Computed values

Crystal; Space group; Case; Functional; Remark; Result
an O vacancy with added H near the interface of amorphous HfO2 on amorphous InGaZn4O7; -; 0.6 Å into the amorphous InGaZn4O7 from interface 1; HSE06; "one site in one model; the defect moves or rebonds away from this site; a lower state of another sort isn't counted; a lower structure may be missing; the passivant doesn't stay bonded at the defect; binding against interstitial H probably comes from the glass's unlike sites, not an attraction; a nearby site is lower; includes a wider rearrangement of the stack; its depth differs with its charge; not checked against measurements"; H binding energy relative to interstitial H 5.8 Å into a-InGaZn4O7, positive if bound, EF at midgap of a-InGaZn4O7 1.18 eV
F-covered monoclinic HfO2(-111), 18.3 F atoms/nm²; -; "reaction Hf* + 4 F* + 3 iPrOH(g) → Hf vacancy + HfF(OiPr)3(g) + 3 HF(g) at a top Hf atom (originally bonded to 6 F; already out on the surface, 6.3 Å from its lattice site), in a rebuilt form of the surface, 1.31 nm² cell"; r2SCAN+rVV10; "this method missed its lab check on which materials etch; the surface has many rebuilt forms, and lower ones may exist; the surface is metastable, as it has a lower form"; net reaction energy per atom removed 3.81 eV
Langmuir–Hinshelwood step RuCl4* + Si* → RuCl3* + SiCl* on the (0001) surface of Ru precovered with 11.8 Si per nm²; -; 1.02 nm² cell; optB88-vdW//rev-vdW-DF2; "the same calculation in rev-vdW-DF2 missed its lab check on clean surfaces' barriers; it may split as it lands; the layer has a lower arrangement that the search missed; the barrier may be too high, as the path starts above the reactants' lowest state; the surface itself rearranges; a lower path, on which other bonds change too, may exist; only an estimate, as no saddle converged"; reaction barrier referenced to the separately adsorbed reactants 1.53 eV
cubic zinc selenide; -; Se interstitial, net spin 1 μB at charge +1 and 0 μB at charge 0; HISS; "from an extrapolated curve; such barriers missed their lab check, and real ones can be far lower"; classical barrier to hole trapping by the defect in charge state 0, from configuration-coordinate curves 0.03 eV
reaction intermediate of Ru(CH2CHCHCH2)(CO)2 + CH4 → RuH(CH2CHCHCH2)(CH3)(CO)2 (oxidative addition, gas phase); -; singlet, with both the old and the new bonds; PW6B95-D3(BJ)//ωB97X-D3(BJ); not checked against measurements; relative enthalpy at 298 K (vs. separated reactants) -18.8 kJ mol⁻¹
uncovered AlN (10-10) crystal face; -; "etch step *NH2 + *NH → *N + NH3(g) (NH3 forming from NH2 and a neighbouring NH; once the site has reacted with 3 HBr), 0.93 nm² cell"; r2SCAN+rVV10; "not checked against measurements; a better way to the gas may need less"; desorption energy of the gas-phase product 1.59 eV
Ge(110) covered with hydrogen except at the reacting site; -; band of the antisymmetric B-H stretch of BH2 bonded to Ge (one mode per cell) at the reacting site after the step BH3(g) → BH2* + H* (at two bonded surface atoms (bare Ge and bare Ge)), 1.4 nm² cell; rev-vdW-DF2; the product may have lower forms; harmonic vibrational wavenumber ν̃ 2622 cm-1
gas-phase protolysis SiH3N(CH3)2 + CH3CH(CH3)OH → SiH2(N(CH3)2)(OCH(CH3)2) + H2; -; -; r2SCAN-D4//ωB97X-D3(BJ); -; ΔHr(T = 298 K) -109.7 kJ mol⁻¹
Ti2CN; I41/amd; Ta migration by the vacancy mechanism, an ordered alloy, on Ti's site, paired with a vacancy of Ti; r2SCAN; "this method missed its lab check; diffusion in real samples may be far faster"; Ea for diffusion, equilibrium cv, vs. bulk Ti 10.32 eV
amorphous In-Ga oxide (In:Ga = 1:5); -; "Ga atom (neighbours O at 1.81, 1.84 and 1.87 Å; H at 1.57 Å; nearest metal Ga at 2.94 Å; 1.57 Å from the defect) at interstitial H (charge -1; as H on metal; nearest metals Ga at 1.6 Å, Ga at 2.3 Å, Ga at 2.4 Å, Ga at 2.9 Å and In at 3.2 Å)"; r2SCAN ΔSCF; "not checked against measurements; a learned potential made the glass; usually not the lowest form at this charge; without the cell's charged background, about 0.2 eV higher per unit of positive charge"; ΔBE(Ga 2p) relative to the Ga mean in the defect-free film -0.36 eV
HfO2; Pca21; Ta on Hf's site next to Y on Hf's site, in its lowest form at each charge; DD-r2SCAN; "the supercell may bias an open shell's anisotropy; not checked against measurements"; "lowest principal value of the defect elastic dipole, q = +1, Fermi energy at the valence-band maximum (expansion positive) 2.2 eV; intermediate principal value of the force dipole tensor (elastic dipole, positive for dilation of the crystal) in the +1 charge state, EF at the valence band top 4.7 eV; elastic dipole tensor, max. principal value (q = +1, EF at VBM, > 0 for expansion) 11.6 eV"
P-4m2 InAlP2 doped with 1.4×10²¹ cm⁻³ Zn (12.5% of the Al sites); -; ordered alloy, periodic array of neutral dopants, at the undoped r2SCAN lattice, no spin-orbit coupling; LAK on r2SCAN geometries; the same calculation in HSE06 missed its lab check; "calculated Eg(charged) − Eg(neutral) for the undoped host with as many holes in jellium 0.048 eV; optical mass of the pristine host at the same hole density with compensating jellium 0.740 m₀; bare plasma energy of the undoped host with the same number of holes in jellium 1.59 eV"
Co(acac)2 adsorbed on Co/Si-terminated CoSi(100) precovered with 6.4 Cl per nm²; -; 1.56 nm² cell, acac: acetylacetonate; rev-vdW-DF2; -; "longest C-C bond length in the adsorbate 1.50 angstrom; largest Co-O bond length inside the adsorbate 1.86 angstrom; C–O bond length in the adsorbate 1.29 angstrom"
rutile tin dioxide; -; substitutional Rh impurity at the Sn site, in its lowest form at each charge; HSE06; not checked against measurements; Ω_rel at q = 0 -5.2 Å^3
bixbyite In2O3; Ia-3; interstitial N, charge +3, no free-carrier scattering, 1e20 defects/cm³, 300 K, relaxation-time approximation; PBEsol (partly with r2SCAN force constants) + T-matrix and Boltzmann transport; "the same calculation in r2SCAN missed its lab check on dopants that give free carriers; the defect's scattering is probably a little low; rough, as an atom is too loosely held to be harmonic"; "phonon frequency at 50% cumulative lattice thermal conductivity 1.2 THz; mean free path below which phonons carry 50% of the heat 160 nm"
IGZO (InGaZnO4); P2/m, monoclinic; O monovacancy, Ga and Zn ordered in rows, charge +1, spin 1/2, on the O site with 3 In and 1 Zn at a mean 2.12 Å, about Cs symmetry; r2SCAN on HSE06 geometries; this charge is never the stable one; "total net spin on gallium atoms 0.02 electrons; total net spin on indium atoms 0.39 electrons; total net spin on oxygen atoms 0.48 electrons; total net spin on zinc atoms 0.10 electrons"